Calculated properties

Formula, Symmetry, Functional, Bandgap computed using r2SCAN with SOC [eV], measured
SbSeI, Pnma, r2SCAN with spin-orbit coupling, 1.48, optical gap = 1.63 eV (optical absorption)